Computed values

| compound | symmetry | system | theory | remark | substitution energy [eV] |
|---|---|---|---|---|---|
| ordered In0.2Ga0.8Sb | Cm | Hg incorporated on the Ga sublattice (HgGa) (site 3 of 4), 1 of 12 replaced | SCAN | doubtful: it includes the strain energy of another functional's geometry | 0.45 |